Crystal & Symmetry & System & Functional & Remark & Result \\
\hline
Cs$_{2}$I$_{6}$Ta & Fm$\bar{3}$m & (111) surface plane, 6.6 Å film & optPBE-vdW & doubtful: it includes the strain energy of another functional's geometry & surface energy 0.16 J/m2 \\
Au$_{2}$CNV$_{4}$ & P$\bar{3}$m1 & B$_\text{C}$ center, 1 in 4 & DFT (PBEsol) & - & substitution energy 0.90 eV \\
FeAl & Imma & (001) surface, 16.3 Å film & r²SCAN+rVV10 & - & work function 4.46 eV \\
CHf$_{4}$N$_{4}$Ti & I4/m & - & r2SCAN meta-GGA & - & density of states within about 0.4 eV of the Fermi level 0.322 states/eV per atom \\
LiSn2Cl5 & P1 & - & HSE06 hybrid DFT & - & computed band gap 3.22 eV \\
Ge$_{2}$RhSiSr & I4mm & neutral Si$_\text{Ge}$ center, 25-atom cell & r2SCAN meta-GGA & - & mean outward shift of the defect site's first shell of neighbours -0.056 Å; largest shift of a host atom 0.062 Å \\
AlLaMgPd$_{2}$ & P4/nmm & (100) surface plane, 10.7 Å film & r²SCAN+rVV10 & - & work function 3.54 eV \\
Ge$_{5}$Sn & P2$_{1}$ & neutral H$_\text{i}$ center, 24-atom cell, Sn-rich & MACE-MPA-0 (machine-learned potential) & - & formation energy 0.24 eV \\
Ca$_{3}$Ir$_{2}$Zn$_{3}$ & Cmcm & (001) surface plane, 14.8 Å film & DFT-LDA & - & work function 3.49 eV \\
SbTaTi$_{2}$ & P4$_{2}$/mmc & neutral Ti$_\text{Sb}$ center, 32-atom cell, from the pure elements & r²SCAN+SOC & doubtful: it includes the strain energy of another functional's geometry & formation energy 1.00 eV \\
AsS$_{2}$ & C2 & two-dimensional crystal, 3 layers & r²SCAN+D3(BJ)-ATM & - & cleavage energy 0.27 J/m2 \\
Ti3NbRu4 & P4/mmm & (110) surface, 10.8 Å film & PET-MAD-S 1.6 (machine-learned potential) & - & surface energy 2.59 J/m2 \\